amorphous In-Ga oxide (In:Ga = 2:1), O atom (bonded to 4 In; 3.10 Å from the defect) at an O vacancy holding one H (charge +1; as H on metal; the missing O was bonded to 4 In; nearest metals In at 2.0 Å, In at 2.2 Å, In at 2.3 Å, In at 2.6 Å and In at 3.6 Å) by LAK on r2SCAN geometries (remark: such values missed their lab check; a learned potential made the glass) => electric quadrupole coupling constant C_Q of the O-17 nucleus 2.36 MHz
Ni3Si (trinickel silicide) [Pm-3m], Pd dopant on a Ni site (PdNi), rich limits from the elemental reference phases or the onset of spontaneous vacancy formation, neglecting secondary compound phases by optB86b-vdW on r2SCAN geometries (remark: not checked against measurements) => solution energy of Pd under Ni-rich conditions, relative to bulk Pd 0.42 eV, solution energy of Pd under Si-rich conditions, relative to bulk Pd -0.18 eV
gas-phase abstraction Ni(EtCp)2 + CH3 → Ni(cyclo[C(CH2CH2)CHCHCHCH])(EtCp) + CH4 by PW6B95-D3(BJ)//ωB97X-D3(BJ) (remark: the same calculation in ωB97M-V missed its lab check on transition metals' reaction enthalpies) => enthalpy of reaction at 298 K -20.1 kJ mol⁻¹
a single Au adatom at a B step (with a triangular microfacet) of Zn(0001) by transition-state theory on PBEsol with r2SCAN+rVV10's prefactor (remark: the same calculation in r2SCAN+rVV10 missed its lab check on barriers; the adatom is metastable, as it's lower once it enters or rearranges the surface; only a scale, as the barrier is under 3 kT) => hopping rate per path for step descent at 100 °C 8e+10 s⁻¹, hopping rate per path for step descent at 250 °C 1.8e+11 s⁻¹, hopping rate per path for step descent at 400 °C 2.8e+11 s⁻¹
amorphous In-Zn-O with In:Zn = 1:5, Zn atom (bonded to 4 O; 3.54 Å from the defect) at two interstitial H from a split H2 (charge 0; as one H on metal and a hydroxyl; the metals nearest to either H are Zn at 1.7 Å, Zn at 1.7 Å, Zn at 2.3 Å, Zn at 2.4 Å and Zn at 2.6 Å) by HSE06 on r2SCAN geometries (remark: such values missed their lab check; a learned potential made the glass) => ⁶⁷Zn NQCC (C_Q) -16.3 MHz
GaAlSb2 [P-4m2], Ir dopant on a Ga site (IrGa), ordered alloy, under the most favorable growth conditions for the defect, Δμ_Ir = -1.59 eV and Δμ_Ga = -0.41 eV relative to the elemental phases by r2SCAN+rVV10 with HSE06 band edges (remark: the defect may not keep this charge in a larger cell; not checked against measurements) => defect formation energy ΔHD,q (q = +2, EF = EV) 3.44 eV
wurtzite AlN with 8.33% Be and 8.33% Sn on the cation sublattice, zero external stress, single Al40Be4Sn4N48 SQS cell, concerted ferroelectric switching via layered hexagonal geometry by GGA-PBEsol (remark: the same calculation in r2SCAN+rVV10 missed its lab check; real films switch at far lower fields) => theoretical intrinsic coercivity from the steepest slope of the polarization-reversal path, forward 24.1 MV/cm, backward intrinsic coercive field (maximum-slope estimate from the switching path) 25.1 MV/cm
a Ge dangling bond (backed by two Ge and one Si) near the interface of SiO2 on relaxed Si0.25Ge0.75(001), 0.5 Å into the Si0.25Ge0.75 from interface 2, total charge 0, reaction: Ge-H → bare Ge + H on a nearby anion by HISS + transition-state theory with a kT/h prefactor (remark: one path at one site in one model; the same calculation in HSE06 missed its lab check) => log10 of the forward rate constant (s⁻¹) from the ZPE-corrected barrier at 125 °C -24.7, log10 of the forward rate constant (s⁻¹) from the ZPE-corrected barrier at 400 °C -9.1, log10 k_−1 (k_−1 in s⁻¹, reverse step, ZPE-corrected) at 125 °C 0.6, log10 k_−1 (k_−1 in s⁻¹, reverse step, ZPE-corrected) at 400 °C 5.8
HBr adsorbed on bare zinc-blende ZnS(110), coverage 0.82 per nm², reacted: split into Br (on Zn) and H (on S), 1 Br-H bond opened by HSE06-D3//r2SCAN+rVV10 (remark: the same calculation in r2SCAN+rVV10 missed its lab check; other products may be lower) => reactive adsorption energy relative to the gas-phase molecule (negative = exothermic) -0.72 eV
zinc-blende GaSb [F-43m], Ga on Sb's site next to interstitial H, charge -1, Cs but nearly C3v symmetry, local vibrational mode: the 4th highest of 5, mostly of atoms other than the defect's H by r²SCAN => harmonic vibrational frequency 271 cm-1
H/Si0.5Ge0.5(100)-(2×1) (1 H per dimer atom) + HF (3.3 nm⁻²), recoil ejection of SiHF from the surface, surface-normal impulse toward the vacuum on all of SiHF, linked to the slab by 2 Si–Ge bonds, its Si located 3.13 Å below the uppermost atom, 1.22 nm² cell at 0 K by r2SCAN molecular dynamics (remark: not checked against measurements) => residual outward E_trans of escaped SiHF (est., E_recoil = 5.479 eV) 0.10 eV, residual outward E_trans of escaped SiHF (est., E_recoil = 6.114 eV) 1.06 eV
H-saturated Si(111) (one H per top Si) after 5.2 nm⁻² of exchange, Cl replacing H, one impact of a neutral 50 eV Ar atom, θ = 0°, impact point 0.1 Å from the uppermost Si atom, impact parameter 0.10 Å to an H at +1.5 Å and 0.10 Å to an Si at 0 Å relative to the top, Ts = 0 K by RPBE on r2SCAN geometries (remark: not checked against measurements; one trajectory, not a mean) => reaction energy for initial slab + free projectile → relaxed slab + outgoing species at rest 9.03 eV
the third intermediate in the aqueous cleavage of the Ge-O bond of Ge(OH)-OGeOH (a cluster model of GeO) by HF with H3O⁺, 3 further explicit waters, etchant at 1 mol/L, its parts already together, associative path; at this point: adduct by ωB97M-V/SMD//B3LYP-D4 => Wiberg index of the scissile Ge–O bond to the leaving group 0.54, IAO partial charge of the central Ge 0.98 e, partial charge on the leaving oxygen from intrinsic atomic orbital analysis -0.76 e, Wiberg bond index (WBI) for the new Ge-F bond 0.59
F_O defect in a-In-Zn-O (In/Zn = 1/3), O site originally coordinated by three Zn at 1.95, 2.00 and 2.03 Å and one In at 2.05 Å by DD-PBE0 (remark: a learned potential made the glass; not checked against measurements; one site in one model; one of its charges may have a lower form; includes a lasting rearrangement of the glass) => transition level ε(+/−) measured down from the CBM -1.30 eV
the reaction HCOOH* → CHOH* + O* on Ru(10-15) precovered with 1.8 (EtCp) per nm², 1.69 nm² cell by rev-vdW-DF2 (remark: this method missed its lab check on clean surfaces' barriers) => activation energy of the reverse reaction from the separately adsorbed products 1.69 eV
amorphous oxide with a metal composition of In:Ga:Zn = 3:1:2, O atom (bonded to 2 In and 2 Zn; 3.54 Å from the defect) at an O vacancy (charge 0; the missing O was bonded to 3 In; nearest metals In at 1.9 Å, In at 1.9 Å, In at 2.3 Å, Zn at 3.5 Å and Zn at 3.5 Å) by r²SCAN (remark: not checked against measurements; a learned potential made the glass; with the core hole its sign may differ) => initial-state O 1s core-level shift (CLS) from the mean O binding energy in the defect-free film -0.17 eV, initial-state contribution to the O 1s binding energy shift, referenced to the same atom with no defect present -0.08 eV
an O vacancy near the interface of nitrided SiO2 on 4H-SiC(11-20), 0.6 Å into the amorphous SiO2 from interface 1, at a site bonded to 2 Si by HISS (remark: one site in one model; shallow levels aren't counted) => stable charge state q at EF = EV (4H-SiC) 2 e, thermodynamically stable charge state with the Fermi level at the 4H-SiC CBM 0.00 e
HF-adsorbed anatase TiO2(001) (7.0 HF/nm², initially bare), reaction HF(g) → HF(surface, split or whole), in-plane supercell area: 1.28 nm2 by RPBE//r2SCAN+rVV10 (remark: not checked against measurements; a rebuilt layer, which a real surface needn't reach; the starting surface has a lower form) => integral reaction energy at this coverage, averaged from zero coverage -1.06 eV, mean reaction energy between 5.5 nm⁻² and this coverage -0.50 eV
VN (vanadium(III) nitride) [P-6m2], Sc dopant on a vanadium site (Sc(V)) by RPBE on r2SCAN geometries (remark: not checked against measurements) => heat of solution of scandium (references: bulk Sc and bulk V) 1.07 eV
amorphous oxide with a metal composition of In:Ga:Zn = 1:1:4, O atom (bonded to 1 In, 2 Ga and 1 Zn; 3.77 Å from the defect) at an O vacancy (charge +2; the missing O was bonded to 4 Zn; nearest metals Zn at 1.9 Å, Zn at 2.0 Å, Zn at 2.2 Å, Zn at 2.5 Å and Zn at 3.4 Å) by HSE06 on r2SCAN geometries (remark: such values missed their lab check; a learned potential made the glass; includes a lasting rearrangement of the glass) => electric quadrupole coupling constant C_Q of the O-17 nucleus 4.23 MHz
a-Al2O3 on monolayer WSe2, O atom (bonded to 1 H at 0.96 Å and 1 Al at 1.76 Å with an angle of 111°; 2.9 Å from the defect's centre; 0.9 Å into the amorphous Al2O3 from the interface) at an O dangling bond (backed by one Al) (charge -1; 1.7 Å into the amorphous Al2O3 from the interface) in a stack by HSE06 ΔSCF on HSE06+D3(BJ) geometries (remark: atoms' shifts narrowly missed their lab check; one small model of the interface; includes a wider rearrangement of the stack; a bond of the stack has broken; the defect has rebonded away from its first site) => change in the same atom's O 1s binding energy on introducing the defect -3.64 eV
aq. reaction producing SnF3(OH) + Sn(OH)4 from H2O + Sn(OH)3(OSnF3), 1 M in pure H2O, no dissociation, no explicit solvent waters by PBE0-D3(BJ)/SMD//B3LYP-D4 (remark: checked against only a few measurements) => ΔrG(25 °C) -9.3 kJ mol⁻¹
gas-phase reaction Ta(CH3)3ClF + HF → Ta(CH3)3F2 + HCl by transition-state theory with Eckart tunneling on PW6B95-D3(BJ)//ωB97X-D3(BJ) (remark: the same calculation in ωB97M-V missed its lab check on rates) => log10 of the high-pressure-limit rate constant (cm³ molecule⁻¹ s⁻¹) at 100 °C -17.3, log10 of the high-pressure-limit rate constant (cm³ molecule⁻¹ s⁻¹) at 200 °C -16.5, log10 of the high-pressure-limit rate constant (cm³ molecule⁻¹ s⁻¹) at 300 °C -15.9, log10 of the high-pressure-limit rate constant (cm³ molecule⁻¹ s⁻¹) at 400 °C -15.5
otherwise H-passivated diamond(001)-2×1, reaction H(g) + NH2* → NH* + H2(g) (abstraction by a radical) at a surface C atom, neighbouring C site occupied by H, cell area 1.01 nm² by r2SCAN+rVV10 => Bader charge on the reacting N atom in the transition state -0.91 e
(-111)-oriented monoclinic ZrO2 after surface hydroxylation (4.5 × 10¹⁴ OH/cm² in bridging sites), N atom (bonded to 2 C and Zr, and to Zr of the surface; one of 2 alike) of intact adsorbed Zr(NEtMe)4, adsorbate coverage of 0.75 per nm² by r2SCAN ΔSCF on r2SCAN+rVV10 geometries (remark: its lab check passed, but had no case like this; a bond of the surface opens) => N 1s BE (vs. E_vac of the adsorbate-free surface, one-point calibration to experiment) 402.19 eV
AlSb(110) surface without adsorbates, reaction Al(CH3)3(g) → Al(CH3)2* + CH3* (dissociative adsorption; Al(CH3)2 goes to the Sb atom and CH3 to the Al atom) at two bonded surface atoms (bare Al and bare Sb), 1.61 nm² simulation cell by r2SCAN+rVV10 => Bader charge on the reacting Sb atom in the transition state -1.93 e, Bader charge on the reacting C atom in the transition state -0.77 e
alpha-aluminum(III) oxide [R-3c], H-Ga pair (H(i)–Ga(Al)), net spin moment: 0 μB for charge +1, 1 μB for charge 0, metastable defect configuration for charge +1 by HISS + one-dimensional multiphonon theory with HSE06 coupling (remark: one charge is never the lowest (negative U); one vibration describes it poorly; from an extrapolated curve; other routes probably dominate; such values missed their lab check badly, and real capture can be far faster) => electron capture cross section by direct multiphonon emission at 300 K for the defect in charge state +1 1.2e-17 cm²
IrSi (iridium monosilicide) [Pnma], diffusion of interstitial Br, resting state: Br_Si + kicked-out Si by r2SCAN+rVV10 on rescaled r2SCAN geometries (remark: not checked against measurements; the lowest interstitial has a host atom off its site, which may take a high barrier to reach; the small cell strains the interstitial, raising its energy; the small cell strains the saddle, raising its energy) => classical migration barrier in the [010] direction (no zero-point correction) 1.54 eV, ZPE-corrected migration barrier in the [010] direction (ZPE from r2SCAN) 1.53 eV
Zn-doped AlAs (F-43m, 3.4×10²⁰ cm⁻³, 1.56% of Al sites substituted), neutral dopants arranged periodically, cell fixed to the undoped r2SCAN cell by r²SCAN (remark: the same calculation in HSE06 missed its lab check) => SOC-induced change in optical effective mass (undoped host, rigid bands, same hole concentration) 24 %
amorphous In-Zn-O with In:Zn = 1:2, O atom (bonded to 3 In and 1 Zn; 3.40 Å from the defect) at an O vacancy with two H 4.3 Å away (charge 0; as two H on metals; the missing O was bonded to 4 In; the metals nearest to the vacant site are In at 2.2 Å, In at 2.7 Å, In at 2.7 Å, In at 2.9 Å and Zn at 3.0 Å) by r²SCAN (remark: such values missed their lab check; a learned potential made the glass; includes a lasting rearrangement of the glass) => electric quadrupole coupling constant C_Q of the O-17 nucleus 2.21 MHz, electric-field-gradient (EFG) asymmetry η 0.83
pristine (10-10) face of GaN, ordered monolayer of the phosphonic acid C6H2F5O3P (R-PO(OH)2 → RPO3H* + H*, R = pentafluorophenyl, H* on a surface anion), coverage 2.43 molecules nm⁻², 2 per surface cell by rev-vdW-DF2 (remark: this kind of calculation missed its lab check; such tilts were far too large; protons moved, so the layer isn't quite the equation's product) => tail tilt ⟨θ⟩ from the surface normal 38 deg
the reaction SiH3Cl* → SiH2Cl* + H* on Si-terminated PtSi(011) (axes b < a < c) precovered with 17.7 Pt per nm², 1.58 nm² cell by r2SCAN+rVV10//rev-vdW-DF2 (remark: the same calculation in rev-vdW-DF2 missed its lab check on clean surfaces' barriers; an adsorbed state may be short-lived; the path may rise further; only an estimate, as no saddle converged; further bonds break past the saddle; the top lies below the separated reactants or products) => activation energy of the reverse reaction from the separately adsorbed products 1.27 eV